Computed values

amorphous HfO2/monolayer MoS2 stack, O atom (bonded to 1 H at 0.97 Å and 2 Hf at 2.10 to 2.17 Å; bonded to the added H; 1.1 Å into the amorphous HfO2 from the interface) at Cl on S's site with added H (charge +1; spin moment 1 μB; 0.6 Å into the monolayer MoS2 from the interface) in a stack; HSE06 ΔSCF on HSE06+D3(BJ) geometries (remark: atoms' shifts narrowly missed their lab check; one small model of the interface; the mean of any spin-split line); O 1s core-level shift (CLS) referenced to the same atom in the defect-free cell: 2.70 eV
amorphous indium gallium oxide with an atomic In:Ga ratio of 2:1, O atom (neighbours Ga at 1.95 Å (which has 4 O), In at 2.23 Å (6 O), In at 2.24 Å (5 O), In at 2.35 Å (6 O); 2.42 Å from the defect) at an O vacancy (charge 0; the missing O was bonded to 2 In and 1 Ga; nearest metals In at 1.9 Å, In at 2.1 Å, Ga at 2.2 Å, In at 3.6 Å and In at 3.6 Å); r2SCAN ΔSCF (remark: not checked against measurements; a learned potential made the glass; it may ionize in a larger cell); ΔEB(O 1s) with respect to the pristine-film O average: 0.12 eV
amorphous mixed oxide of indium, gallium and zinc in the atomic proportions 5:1:3, O atom (neighbours Ga at 1.82 Å (which has 4 O), In at 2.07 Å (5 O), In at 2.19 Å (6 O)), defect-free, melt-quenched sample 5; HSE06 ΔSCF on r2SCAN geometries (remark: not checked against measurements; a learned potential made the glass); ΔEB(O 1s) with respect to the pristine-film O average: 0.29 eV
clean InP(110), O atom (bonded to Ru, and to In of the surface; one of 2 alike) of intact adsorbed RuO4, areal coverage of 0.68 per square nanometer; r2SCAN ΔSCF on r2SCAN+rVV10 geometries (remark: not checked against measurements; partly dissociated, with a bond stretched by over 18%; at best metastable, as a reacted form is lower; less sure, as electrons probably drifted into a level that the hole pulls down); O 1s BE shift (reference: O attached to Ru in RuO4 vapor): -4.41 eV; screening contribution to the O 1s binding energy shift with respect to O bound to Ru in gaseous RuO4: -2.62 eV
(001) silicon with a nitrided SiO2 dielectric, O atom (bonded to 1 P at 1.63 Å and 1 Si at 1.64 Å with an angle of 135°; bonded to the added P; 5.6 Å into the amorphous SiO2 from the other interface) at a Si dangling bond (backed by three O) with P in place of the Si (charge 0; 5.9 Å into the amorphous SiO2 from the interface) in a stack; PBEsol ΔSCF on HSE06 geometries (remark: atoms' shifts narrowly missed their lab check; one small model of the interface); O 1s core-level shift (CLS) referenced to the same atom in the defect-free cell: 0.00 eV; initial-state component of the O 1s CLS vs. the same atom in the defect-free cell: 0.34 eV; contribution of final-state screening to the oxygen 1s XPS shift compared with the same atom without the defect: -0.34 eV
GeO2 on Ge(001), O atom (bonded to 2 Ge at 1.73 to 1.80 Å with an angle of 140°; 3.7 Å from the defect's centre; 1.8 Å into the amorphous GeO2 from the interface) at a Ge dangling bond (backed by three Ge) (charge -1; 0.6 Å into the Ge from the interface) in a stack; HSE06 ΔSCF (remark: atoms' shifts narrowly missed their lab check; one small model of the interface); O 1s chemical shift from the average binding energy in the bulk-like region of the amorphous GeO2 in the absence of the defect: -1.13 eV
amorphous HfO2 film on amorphous Al2O3, O atom (bonded to 3 Hf at 2.04 to 2.36 Å; 4.7 Å from the defect's centre; 3.3 Å into the amorphous HfO2 from the other interface) at an O vacancy (charge 0; 4.1 Å into the amorphous HfO2 from the interface) in a stack; PBEsol ΔSCF on HSE06 geometries (remark: atoms' shifts narrowly missed their lab check; one small model of the interface); O 1s core-level shift (CLS) referenced to the same atom in the defect-free cell: -0.06 eV; initial-state component of the O 1s CLS vs. the same atom in the defect-free cell: -0.01 eV; contribution of final-state screening to the oxygen 1s XPS shift compared with the same atom without the defect: -0.05 eV
baddeleyite-type HfO2, Sn_Hf–Ba_Hf center, charge -2, atom: O with 1 Sn at 1.95 Å, 1 Hf at 2.02 Å and 1 Ba at 2.39 Å, 1.9 Å from the defect; r2SCAN ΔSCF (remark: such values missed their lab check); O 1s XPS chemical shift vs. the equivalent site in the defect-free crystal: -0.81 eV; O 1s binding energy minus its site-averaged value in the defect-free lattice: -1.05 eV; initial-state contribution to the O 1s core-level shift relative to the same site in the perfect crystal: -0.81 eV; final-state contribution to the O 1s core-level shift relative to the same site in the perfect crystal: 0.00 eV